Relaxed structures from a DFT study of Sn on Zn's site at the threading screw (c-type) dislocation in ZnO (P63mc)

They can include metastable forms and reference structures, such as a clean host or a free molecule. Learned potentials proposed many of the starting structures, and made any amorphous part.

The defect in the dipole's cell (O336SnZn335, charge +2), relaxed in r2SCAN:
672
Lattice="17.7143 -19.567 2.6031 20.9673 19.567 -2.603 0 0 10.4225" pbc="T T T"
O 27.635 12.129 -1.486
O 18.018 12.127 -1.376
O 21.215 12.13 -1.253
O 24.432 12.128 -1.29
O 16.396 14.904 -1.322
Zn 14.753 10.226 -1.072
O 22.817 14.95 -1.088
O 19.588 14.963 -1.127
Zn 16.402 7.473 -0.868
Zn 27.688 10.257 -0.9
Zn 26.089 7.44 -0.76
Zn 17.997 10.242 -0.788
Zn 16.348 12.99 -0.828
O 21.212 17.756 -0.798
Zn 19.617 7.44 -0.675
Zn 21.225 10.243 -0.671
Zn 24.46 10.246 -0.709
Zn 26.076 13.047 -0.7
Zn 18.004 4.648 -0.597
Zn 22.857 7.442 -0.639
Zn 19.595 13.046 -0.624
Zn 22.835 13.04 -0.584
Zn 24.5 4.641 -0.525
Zn 21.245 4.653 -0.488
Zn 17.947 15.807 -0.473
Zn 21.208 15.824 -0.374
Zn 22.878 1.871 -0.237
O 35.642 1.895 -0.202
O 5.121 4.643 -0.116
Zn 1.875 0.9 0.116
Zn 5.112 0.89 0.097
O 8.305 4.761 0.072
Zn 14.591 -0.884 0.162
Zn 27.597 -0.867 0.21
Zn 8.311 0.845 0.181
Zn 37.31 0.894 0.19
O 32.319 1.896 0.152
O 9.772 2.116 0.16
O 34.047 4.672 0.303
Zn 33.997 0.952 0.381
O 9.997 7.441 0.399
Zn 16.34 -3.656 0.5
Zn 26.035 -3.685 0.519
Zn 6.727 3.66 0.493
O 11.601 10.239 0.547
O 11.654 4.635 0.585
O 30.977 -4.65 0.695
Zn 30.83 -1.505 0.749
Zn 11.547 1.538 0.735
Zn 13.12 -3.574 0.844
O 30.829 4.662 0.793
Zn 8.282 6.564 0.84
O 13.224 7.456 0.768
Zn 27.588 -6.61 0.923
Zn 29.142 -3.968 0.93
Zn 9.833 3.912 0.911
O 14.811 10.278 0.91
Zn 32.506 3.627 1.021
O 29.248 7.456 0.954
O 8.264 -4.606 1.083
O 13.453 1.989 1.06
O 14.848 4.692 1.117
O 16.437 7.473 1.111
O 27.623 10.248 1.078
O 16.349 13.173 1.148
Zn 11.556 -6.478 1.239
O 32.736 -1.954 1.234
O 9.949 -1.707 1.191
O 27.664 4.602 1.239
Zn 11.546 6.51 1.199
O 26.04 7.432 1.219
O 18.008 10.312 1.191
Zn 30.856 -6.546 1.311
O 22.835 7.444 1.342
O 19.619 7.452 1.305
O 21.212 10.279 1.308
O 24.423 10.27 1.27
O 26.016 13.092 1.281
Zn 9.943 -9.297 1.396
O 5.08 -4.614 1.405
O 29.338 1.7 1.432
O 18.009 4.613 1.383
Zn 30.93 6.535 1.402
Zn 13.142 9.319 1.372
O 19.581 13.125 1.354
O 22.799 13.09 1.394
Zn 9.96 -3.682 1.499
O 21.23 4.622 1.493
O 24.461 4.613 1.461
O 17.906 15.945 1.499
Zn 8.336 -6.498 1.614
O 6.7 -1.81 1.575
O 16.364 1.769 1.64
O 26.053 1.815 1.647
Zn 13.159 3.821 1.635
Zn 14.765 6.578 1.638
Zn 29.299 9.337 1.558
Zn 14.719 12.122 1.56
O 21.16 15.894 1.603
O 3.484 -1.813 1.75
O 19.599 1.809 1.726
O 22.835 1.814 1.745
Zn 29.353 3.708 1.655
Zn 27.703 6.524 1.737
Zn 16.367 9.343 1.7
Zn 32.424 -3.792 1.76
O 35.707 -1.794 1.829
Zn 26.057 9.314 1.814
Zn 27.65 12.093 1.754
Zn 17.932 12.166 1.847
Zn 17.981 6.517 1.891
Zn 19.582 9.333 1.89
Zn 22.823 9.327 1.933
Zn 24.432 12.125 1.94
Zn 16.22 15.005 1.853
Zn 6.744 -3.739 2.002
Zn 16.348 3.72 1.974
Zn 21.215 6.529 2.005
Zn 24.456 6.524 1.965
Zn 21.18 12.132 1.976
O 17.92 -0.992 2.061
O 21.184 -0.978 2.052
O 24.414 -0.985 2.084
O 1.868 0.976 2.099
O 5.129 0.981 2.085
Zn 26.095 3.744 2.089
Zn 19.518 14.941 2.115
Zn 22.797 14.913 2.141
Zn 3.491 -3.739 2.181
O 14.557 -1.05 2.197
O 27.542 -1.001 2.2
Zn 11.057 -0.635 2.246
O 8.358 1.013 2.183
O 37.298 0.979 2.172
Zn 19.594 3.734 2.163
Zn 22.839 3.737 2.19
O 19.57 -3.754 2.342
Zn 8.257 -0.924 2.265
Zn 27.59 0.928 2.34
Zn 14.643 0.956 2.262
O 19.58 -14.918 2.447
O 22.818 -3.759 2.362
Zn 5.12 -0.959 2.443
Zn 34.006 -0.99 2.401
Zn 17.966 0.946 2.432
O 34.003 1.002 2.386
Zn 21.154 17.693 2.406
O 21.199 -6.535 2.532
O 16.317 -3.751 2.479
O 26.058 -3.769 2.516
Zn 1.888 -0.952 2.51
Zn 21.204 0.949 2.469
Zn 24.434 0.948 2.454
O 6.75 3.752 2.483
O 16.322 -14.906 2.562
O 17.963 -12.127 2.634
O 21.207 -12.127 2.592
O 19.585 -9.328 2.624
O 24.447 -6.553 2.63
O 17.962 -6.528 2.592
O 30.622 -1.181 2.626
Zn 37.338 -0.951 2.566
Zn 30.369 0.725 2.61
O 24.424 -12.098 2.705
O 22.817 -9.321 2.653
O 11.556 1.123 2.685
O 14.722 -12.101 2.838
O 26.068 -9.363 2.84
O 16.351 -9.331 2.751
O 14.719 -6.564 2.803
O 13.069 -3.792 2.831
Zn 16.285 -1.805 2.83
Zn 19.55 -1.833 2.777
Zn 22.776 -1.842 2.8
Zn 3.508 1.827 2.813
O 8.349 6.559 2.816
O 27.661 -6.605 2.9
O 29.219 -3.923 2.894
Zn 25.929 -1.856 2.947
Zn 6.723 1.822 2.908
O 9.957 3.845 2.863
Zn 17.976 -15.878 3.037
Zn 21.207 -15.89 2.997
O 13.1 -9.306 3.024
Zn 21.18 -4.635 3.039
Zn 35.725 1.813 2.989
O 32.425 3.704 3.019
O 9.989 9.305 2.998
Zn 24.39 -4.655 3.121
Zn 17.963 -4.621 3.1
Zn 28.896 -2.038 3.09
Zn 5.104 4.628 3.106
Zn 19.596 -13.083 3.184
Zn 22.808 -13.093 3.221
O 11.475 -12.098 3.162
Zn 19.587 -7.446 3.21
Zn 22.792 -7.445 3.235
O 11.481 -6.497 3.219
Zn 9.827 1.915 3.21
O 11.609 6.488 3.181
Zn 14.76 -15.869 3.251
Zn 16.376 -13.066 3.306
Zn 17.991 -10.266 3.297
Zn 21.197 -10.269 3.251
Zn 16.387 -7.448 3.339
O 30.919 -6.501 3.294
Zn 14.767 -4.663 3.301
Zn 24.391 -10.255 3.369
O 9.877 -9.3 3.374
Zn 25.982 -7.498 3.425
Zn 27.515 -4.739 3.434
Zn 13.187 -1.928 3.391
Zn 8.259 4.673 3.378
Zn 34.131 4.671 3.444
O 30.86 6.497 3.384
O 13.212 9.282 3.351
Zn 14.771 -10.234 3.495
O 9.748 -3.834 3.468
O 29.245 9.315 3.537
O 14.817 12.097 3.533
Zn 13.157 -13.034 3.576
Zn 27.641 -10.263 3.623
Zn 13.161 -7.429 3.643
O 8.233 -6.542 3.594
Zn 32.706 1.879 3.586
O 13.158 3.585 3.603
O 14.804 6.454 3.612
Zn 9.929 7.429 3.619
Zn 29.234 -7.465 3.734
O 29.227 3.745 3.651
O 27.638 6.528 3.72
O 16.419 9.282 3.676
O 27.619 12.11 3.732
Zn 11.553 -10.233 3.812
Zn 11.534 -4.606 3.805
O 32.311 -3.409 3.768
Zn 11.486 4.63 3.839
O 26.025 9.31 3.793
Zn 11.537 10.229 3.785
O 18 12.131 3.822
O 16.382 14.973 3.815
Zn 30.727 -4.679 3.93
O 18.02 6.461 3.87
O 24.449 6.461 3.948
O 19.618 9.296 3.868
O 22.828 9.298 3.913
O 24.425 12.137 3.919
Zn 9.941 -7.434 4.013
O 6.652 -3.648 3.991
O 11.334 -1.381 3.954
O 16.396 3.643 3.953
Zn 30.964 4.647 4
O 21.234 6.477 3.983
Zn 13.131 7.423 4.017
O 21.207 12.13 3.956
O 26.099 3.617 4.086
O 19.622 3.672 4.141
Zn 14.753 10.22 4.144
O 22.819 14.949 4.122
O 19.573 14.961 4.097
O 3.429 -3.675 4.16
O 8.157 -0.793 4.246
O 22.853 3.664 4.171
Zn 29.32 7.466 4.17
Zn 9.543 -2.136 4.337
O 14.637 0.838 4.262
O 27.615 0.754 4.337
Zn 12.8 1.724 4.318
Zn 14.707 4.602 4.31
Zn 16.363 7.422 4.339
Zn 27.681 10.238 4.319
Zn 16.342 13.054 4.339
Zn 8.257 -4.753 4.368
O 5.032 -0.88 4.422
O 33.733 -0.863 4.434
O 31.147 0.582 4.357
O 17.96 0.888 4.41
O 21.215 0.886 4.449
O 24.436 0.851 4.44
Zn 17.976 10.242 4.41
O 21.239 17.743 4.386
Sn 31.657 -1.506 4.46
O 1.805 -0.894 4.488
O 37.196 -0.889 4.538
Zn 27.662 4.767 4.485
Zn 19.597 7.437 4.53
Zn 26.059 7.473 4.459
Zn 21.212 10.241 4.538
Zn 24.446 10.258 4.503
Zn 26.07 13.055 4.512
Zn 5.079 -4.649 4.631
Zn 28.781 2.206 4.586
Zn 17.96 4.632 4.616
Zn 22.843 7.442 4.572
Zn 19.58 13.038 4.581
Zn 22.827 13.041 4.626
Zn 21.224 4.649 4.721
Zn 24.476 4.638 4.684
Zn 17.926 15.814 4.727
O 16.358 -1.874 4.818
O 19.61 -1.877 4.758
O 22.883 -1.888 4.781
O 3.502 1.868 4.795
Zn 16.262 1.852 4.773
Zn 21.207 15.814 4.828
Zn 6.659 -1.87 4.897
O 26.21 -1.886 4.923
Zn 35.498 -1.834 4.905
O 6.804 1.858 4.892
Zn 19.572 1.87 4.95
O 17.955 -15.813 5.018
O 21.209 -15.82 4.977
O 21.223 -4.655 5.019
O 29.591 -1.974 5.026
Zn 3.446 -1.879 4.984
Zn 26.013 1.831 4.962
Zn 22.82 1.865 4.983
O 35.639 1.859 4.984
O 24.494 -4.661 5.105
O 17.965 -4.647 5.079
O 10.134 1.874 5.141
O 5.147 4.636 5.088
O 14.708 -15.824 5.23
O 19.59 -13.038 5.162
O 22.831 -13.035 5.201
O 21.212 -10.24 5.23
O 19.591 -7.444 5.189
O 22.84 -7.439 5.214
O 16.339 -13.033 5.285
O 17.977 -10.254 5.274
O 24.448 -10.233 5.345
O 16.373 -7.478 5.316
O 14.784 -4.761 5.281
Zn 17.987 -0.891 5.284
Zn 21.232 -0.909 5.284
Zn 24.498 -0.925 5.333
Zn 1.881 0.899 5.326
Zn 5.142 0.891 5.313
O 8.409 4.643 5.347
O 26.084 -7.463 5.4
O 27.755 -4.669 5.403
O 13.321 -2.112 5.364
Zn 27.881 -0.943 5.433
Zn 14.785 -0.844 5.381
Zn 8.483 0.883 5.387
Zn 37.315 0.896 5.402
O 34.144 4.813 5.419
Zn 17.986 -17.729 5.458
O 14.723 -10.227 5.472
O 32.653 2.238 5.539
O 13.101 -13.01 5.551
O 13.092 -7.443 5.625
Zn 19.598 -3.68 5.576
Zn 22.834 -3.699 5.592
Zn 34.075 0.875 5.6
O 10.011 7.433 5.598
Zn 19.601 -14.935 5.678
O 29.334 -7.478 5.713
Zn 16.364 -3.659 5.692
Zn 6.745 3.658 5.723
Zn 16.38 -14.927 5.8
Zn 21.205 -12.119 5.825
O 11.489 -10.245 5.793
Zn 17.991 -6.476 5.818
Zn 21.205 -6.486 5.768
O 11.436 -4.63 5.802
Zn 26.067 -3.699 5.758
O 11.642 4.632 5.811
O 11.605 10.236 5.764
Zn 17.996 -12.127 5.868
Zn 19.599 -9.299 5.858
Zn 22.806 -9.295 5.892
Zn 24.432 -6.495 5.871
O 30.969 -4.703 5.894
Zn 11.545 -1.53 5.945
Zn 24.4 -12.107 5.953
Zn 16.399 -9.321 5.985
O 9.868 -7.448 5.995
O 30.808 4.677 5.987
Zn 8.336 6.484 6.035
O 13.211 7.431 5.993
Zn 14.782 -12.1 6.057
Zn 26.034 -9.327 6.074
Zn 14.807 -6.562 6.056
Zn 27.655 -6.528 6.118
Zn 13.258 -3.907 6.119
Zn 29.3 -3.668 6.129
Zn 9.963 3.579 6.056
O 29.232 7.484 6.15
O 14.815 10.242 6.121
Zn 30.956 1.595 6.158
Zn 13.163 -9.304 6.254
O 8.244 -4.685 6.342
O 9.637 -1.984 6.279
Zn 32.645 4.023 6.33
O 14.827 4.607 6.282
O 16.423 7.432 6.316
O 27.637 10.291 6.297
O 16.441 13.03 6.32
Zn 11.569 -12.102 6.407
Zn 11.546 -6.504 6.421
O 32.094 -1.792 6.424
O 13.147 1.712 6.387
O 29.079 1.992 6.438
Zn 11.53 6.482 6.437
O 26.036 7.462 6.437
O 18.029 10.243 6.389
O 27.65 4.677 6.459
O 19.631 7.427 6.511
O 21.229 10.262 6.518
O 24.431 10.279 6.482
O 26.039 13.108 6.491
Zn 9.95 -9.309 6.603
Zn 30.843 -6.549 6.566
O 5.079 -4.605 6.611
O 18.014 4.609 6.599
Zn 30.912 6.575 6.594
O 22.846 7.434 6.552
Zn 13.142 9.298 6.581
O 19.617 13.086 6.562
O 22.825 13.087 6.604
Zn 13.129 3.687 6.698
O 21.248 4.609 6.702
O 24.479 4.598 6.663
Zn 14.753 12.094 6.744
O 18.005 15.924 6.718
O 16.397 1.809 6.77
Zn 14.751 6.499 6.811
Zn 29.305 9.36 6.771
O 21.222 15.892 6.807
Zn 8.326 -6.571 6.863
Zn 9.935 -3.814 6.855
Zn 32.4 -3.72 6.855
O 6.728 -1.766 6.869
O 35.72 -1.804 6.896
O 19.621 1.806 6.932
O 26.133 1.754 6.93
Zn 16.37 9.304 6.9
O 3.494 -1.809 6.964
O 22.875 1.798 6.963
Zn 29.329 3.864 7.049
Zn 27.694 6.584 6.994
Zn 26.072 9.346 7.032
Zn 17.983 6.514 7.1
Zn 19.609 9.301 7.103
Zn 22.843 9.317 7.143
Zn 18.001 12.075 7.065
Zn 16.425 14.792 7.118
Zn 6.743 -3.717 7.201
Zn 16.349 3.738 7.196
Zn 21.228 6.515 7.216
Zn 24.468 6.512 7.176
Zn 21.221 12.111 7.189
Zn 24.463 12.133 7.152
O 17.971 -0.983 7.271
O 21.244 -0.982 7.265
O 24.529 -1 7.307
O 1.872 0.976 7.31
O 5.152 0.993 7.297
Zn 26.117 3.718 7.289
Zn 19.609 14.897 7.314
O 17.941 -17.695 7.443
Zn 3.493 -3.736 7.395
O 27.927 -1.064 7.433
O 14.741 -1.011 7.382
Zn 12.032 0.651 7.447
O 37.279 0.978 7.395
O 8.52 1.05 7.423
Zn 19.605 3.731 7.367
Zn 22.858 3.726 7.404
Zn 22.85 14.907 7.353
Zn 8.454 -0.956 7.489
Zn 14.839 0.927 7.463
O 22.859 -3.763 7.57
O 19.602 -3.749 7.556
Zn 27.81 0.934 7.601
Zn 17.984 0.957 7.629
O 34.061 1.052 7.581
Zn 21.275 17.676 7.646
O 19.594 -14.921 7.659
O 21.219 -6.537 7.745
O 26.116 -3.771 7.732
O 16.344 -3.749 7.682
Zn 1.903 -0.952 7.721
Zn 37.408 -0.96 7.742
Zn 5.13 -0.946 7.667
Zn 31.503 -0.552 7.667
Zn 21.228 0.947 7.679
Zn 24.481 0.937 7.693
O 6.762 3.751 7.701
O 16.339 -14.91 7.78
O 17.978 -12.126 7.846
O 21.224 -12.132 7.804
O 19.599 -9.329 7.837
O 17.98 -6.527 7.798
O 24.466 -6.542 7.848
O 24.466 -12.137 7.927
O 22.838 -9.332 7.868
O 11.543 -1.11 7.887
Zn 34.594 -0.729 7.895
O 14.764 -12.052 8.033
O 26.082 -9.357 8.049
O 16.372 -9.314 7.961
O 14.744 -6.552 8.033
Zn 19.602 -1.826 7.989
Zn 22.856 -1.843 7.999
Zn 3.522 1.831 8.018
O 10.013 3.794 8.043
O 8.362 6.563 8.01
O 27.702 -6.589 8.09
O 13.136 -3.839 8.072
O 29.36 -3.815 8.107
Zn 16.378 -1.818 8.102
Zn 26.142 -1.834 8.069
O 30.944 1.169 8.11
Zn 6.794 1.805 8.057
Zn 17.99 -15.879 8.25
Zn 21.224 -15.889 8.206
O 13.106 -9.294 8.233
Zn 21.216 -4.633 8.25
Zn 35.772 1.919 8.249
O 9.983 9.302 8.21
Zn 17.995 -4.621 8.3
Zn 24.443 -4.639 8.348
O 32.506 3.896 8.27
Zn 5.115 4.616 8.327
Zn 14.751 -15.871 8.411
Zn 19.609 -13.084 8.396
Zn 22.826 -13.1 8.435
O 11.487 -12.08 8.388
Zn 19.604 -7.445 8.42
Zn 22.816 -7.45 8.445
O 11.483 -6.479 8.404
Zn 13.269 -1.907 8.407
O 11.605 6.498 8.417
Zn 16.385 -13.064 8.51
Zn 18.003 -10.266 8.51
Zn 21.211 -10.272 8.462
O 30.93 -6.512 8.545
Zn 8.316 4.663 8.515
Zn 24.418 -10.278 8.572
O 9.88 -9.272 8.584
Zn 26.021 -7.48 8.618
Zn 16.414 -7.442 8.565
Zn 14.836 -4.663 8.586
Zn 27.642 -4.698 8.572
Zn 9.896 1.931 8.606
O 30.846 6.52 8.572
O 13.211 9.299 8.56
Zn 14.79 -10.199 8.709
Zn 29.256 -1.961 8.662
Zn 32.638 2.001 8.661
O 13.335 3.837 8.668
O 29.243 9.312 8.749
O 14.824 12.1 8.727
Zn 13.213 -12.941 8.803
Zn 27.644 -10.276 8.832
Zn 13.165 -7.415 8.843
O 8.289 -6.447 8.837
O 32.665 -3.806 8.81
O 9.939 -3.574 8.823
Zn 34.218 4.736 8.759
O 14.852 6.544 8.791
Zn 9.925 7.428 8.839
O 16.433 9.319 8.88
Zn 11.556 -10.206 9.028
Zn 29.245 -7.465 8.96
O 29.325 3.591 9.004
Zn 11.552 4.609 9.009
O 27.669 6.456 8.968
O 26.042 9.293 9.01
Zn 11.532 10.226 8.991
Zn 11.611 -4.62 9.056
Zn 30.891 -4.638 9.119
O 18.035 6.475 9.082
O 19.63 9.297 9.083
O 22.836 9.298 9.123
Zn 9.963 -7.411 9.246
O 6.701 -3.64 9.179
O 11.749 1.385 9.16
O 16.43 3.648 9.185
Zn 30.973 4.69 9.245
O 21.246 6.479 9.195
O 24.456 6.463 9.154
Zn 13.145 7.435 9.208
O 31.114 -1.417 9.267
O 26.096 3.645 9.266
O 19.648 3.674 9.347
O 3.476 -3.674 9.374
O 14.921 0.794 9.444
O 22.87 3.672 9.382
Zn 29.316 7.466 9.4
Zn 8.394 -4.594 9.533
Zn 10.317 -1.716 9.543
O 8.469 -0.838 9.488
Zn 13.541 2.141 9.538
Zn 6.731 -7.415 9.563
O 5.142 -0.889 9.643
O 27.863 0.846 9.597
O 18.047 0.878 9.608
Zn 14.829 4.755 9.564
Zn 32.926 -2.143 9.713
O 1.893 -0.893 9.699
O 37.366 -0.886 9.716
O 21.264 0.89 9.657
O 24.519 0.885 9.668
Zn 29.676 1.74 9.706
Zn 27.752 4.624 9.681
Zn 5.14 -4.632 9.844
O 34.294 -0.776 9.756
Zn 6.844 -1.851 10
O 19.566 -1.874 9.97
O 22.822 -1.887 9.978
O 26.054 -1.897 10.049
O 3.487 1.873 9.999
O 6.736 1.873 10.046
O 16.269 -1.858 10.086
Zn 16.424 1.869 10.09
Zn 26.185 1.857 10.076
O 17.961 -15.815 10.231
O 21.215 -15.817 10.185
O 21.195 -4.653 10.229
Zn 3.539 -1.877 10.191
Zn 19.634 1.877 10.167
O 24.449 -4.666 10.326
O 17.931 -4.638 10.283
O 12.932 -1.873 10.339
Zn 35.83 -1.928 10.303
O 14.717 -15.764 10.404
O 19.587 -13.034 10.374
O 22.826 -13.047 10.412
O 21.2 -10.243 10.44
O 19.571 -7.437 10.399
O 22.818 -7.446 10.422
O 16.345 -13.01 10.491
O 24.429 -10.254 10.547
O 17.962 -10.232 10.487
O 16.332 -7.428 10.54
O 27.611 -4.805 10.547
Zn 17.936 -0.892 10.499
Zn 21.191 -0.904 10.491
Zn 24.422 -0.906 10.518
O 26.036 -7.513 10.595
O 14.671 -4.639 10.555
O 29.053 -2.148 10.624
Zn 17.992 -17.729 10.671
O 14.722 -10.202 10.686
O 13.127 -12.972 10.778
O 13.074 -7.429 10.822
Zn 19.574 -3.678 10.784
Zn 22.805 -3.69 10.802
Zn 19.608 -14.933 10.89
O 29.316 -7.47 10.942
Zn 16.4 -14.9 11.002
Zn 21.207 -12.122 11.035
O 11.485 -10.229 11.004
Zn 17.977 -6.464 11.036
Zn 21.192 -6.484 10.976
O 11.442 -4.631 11.029
Zn 18.001 -12.107 11.078
Zn 19.594 -9.292 11.069
Zn 22.8 -9.302 11.097
Zn 24.414 -6.502 11.07
Zn 24.404 -12.129 11.15
Zn 16.389 -9.279 11.199
O 9.875 -7.432 11.222
Zn 14.807 -12.064 11.285
Zn 26.011 -9.362 11.283
Zn 14.75 -6.476 11.252
Zn 13.159 -9.281 11.467
Zn 11.561 -12.089 11.606
O 17.941 -17.69 12.65
